| Crystal | Symmetry | Case | Functional | Result |
|---|---|---|---|---|
| Ca2HfO4 | Pbam | (010) surface | RPBE | E_ad of H using RPBE 1.04 eV |
| Ca1 Ni4 Sr2(0001) surface | R-3m, No. 166 | slab: large | RPBE | E_ad of H using RPBE -0.50 eV; E_ads of CO (RPBE) -0.41 eV; E_ads(H) − E_ads(CO) (RPBE) -0.09 eV |